Simulation summary

La3Mg [Pm-3m]; r²SCAN; volume 34 Å³/atom